MnSnSe4 [P2/m] / r2SCAN+rVV10 / vibrational Helmholtz free energy at 50 K: 27 meV per atom / vibrational Helmholtz free energy at 100 K: 22 meV per atom / vibrational Helmholtz free energy at 200 K: 1 meV per atom / vibrational Helmholtz free energy at 298 K: -32 meV per atom / vibrational Helmholtz free energy at 600 K: -175 meV per atom / vibrational Helmholtz free energy at 1000 K: -426 meV per atom